DFT results

compound, space group, case, method, remark, result
MoV₃C₄, I4/mmm, -, PBEsol, -, electronic density of states near the Fermi level (within about 0.4 eV) 0.561 states/eV per atom; maximum phonon frequency at Γ (simulation cell) 721.6 cm⁻¹; energy relative to the ordered P4/mmm structure -7.109 meV/atom
Ca3Ir2O6, R-3c, on the lattice of Ca3Co2O6, PBEsol, -, electronic density of states near the Fermi level (within about 0.4 eV) 0.417 states/eV per atom; spin polarisation in the vicinity of the Fermi level 25.20 %; maximum local spin moment 0.370 Bohr magnetons
Pt₃VSe₄Te₄, P3m1, spin polarization neglected, rVV10, -, electronic density of states near the Fermi level (within about 0.4 eV) 0.583 states/eV per atom; ΔE with respect to the FM-initialized state 208.2 meV per V atom
Al₆PSb₅, Pmmm, pressurized to 1.5 GPa, HSE06, -, electronic density of states near the Fermi level (within about 0.4 eV) 0.395 states/eV per atom
Zn₂AuPd₅Ca₈, Fmm2, "ordered, space group Fmm2, 50% unlike pairs", PBEsol, -, electronic density of states near the Fermi level (within about 0.4 eV) 0.480 states/eV per atom; energy relative to the Fmm2 ordering with 33% unlike pairs 14.61 meV/atom
AuCuAgI₂Br₂, Ama2, -, LDA, -, electronic density of states near the Fermi level (within about 0.4 eV) 0.786 states/eV per atom
VLa₃Sb₅, P6₃/mcm, -, r2SCAN, doubtful, electronic density of states near the Fermi level (within about 0.4 eV) 0.471 states/eV per atom
C10H8Cl2AgI2N2, P-1, -, r2SCAN+D3(BJ)-ATM, "doubtful: a missing or small moment may come from starting with too little spin, or none", electronic density of states near the Fermi level (within about 0.4 eV) 0.110 states/eV per atom
AlWSe₄, Pmmm, -, HSE06, -, electronic density of states near the Fermi level (within about 0.4 eV) 0.367 states/eV per atom
Al₆Ni₅, Immm, "(001) biaxial strain, ε = +2%", r2SCAN, -, electronic density of states near the Fermi level (within about 0.4 eV) 0.389 states/eV per atom; ΔE vs. the undeformed cell 9.636 meV/atom; half-trace of the in-plane stress tensor (compression negative) 5.937 GPa
TaW2Mo8, C2/m, -, PBEsol, -, "electronic density of states near the Fermi level (within about 0.4 eV) 0.546 states/eV per atom; modulus of rigidity (Hill average) 129.9 GPa; isotropic Young's modulus in the Voigt–Reuss–Hill (VRH) scheme 337.9 GPa; Poisson's ratio (Hill) 0.300; speed of sound (longitudinal, polycrystalline) 5.973 km/s; S-wave velocity of the polycrystalline material 3.192 km/s"
Ni12AlSi3, P4/mmm, -, PBEsol+SOC, -, electronic density of states near the Fermi level (within about 0.4 eV) 0.802 states/eV per atom
ordered Co₂Si₀.₅Ge₀.₅, Pmn2₁, -, r2SCAN, -, electronic density of states near the Fermi level (within about 0.4 eV) 0.717 states/eV per atom; spin polarisation in the vicinity of the Fermi level -39.05 %; maximum local spin moment 1.133 Bohr magnetons
NiBaSi, P2₁3, -, LDA, -, electronic density of states near the Fermi level (within about 0.4 eV) 0.397 states/eV per atom
Mn2FeAl3, P4/mmm, -, LDA, -, "electronic density of states near the Fermi level (within about 0.4 eV) 0.940 states/eV per atom; maximum local spin moment 1.928 Bohr magnetons; E_MCA (positive: easy axis, negative: easy plane) 0.093 meV/atom; MAE density (easy axis if positive) 1.219 MJ/m³; orbital magnetic moment μL of the most magnetic species 0.065 Bohr magnetons"
Bi₂Zr₃As, Cmcm, constrained to the Zr₃Bi₂Sb lattice, PBEsol, -, "electronic density of states near the Fermi level (within about 0.4 eV) 0.600 states/eV per atom; modulus of rigidity (Hill average) 54.89 GPa; isotropic Young's modulus in the Voigt–Reuss–Hill (VRH) scheme 134.4 GPa; Poisson's ratio (Hill) 0.224; speed of sound (longitudinal, polycrystalline) 4.172 km/s; S-wave velocity of the polycrystalline material 2.487 km/s"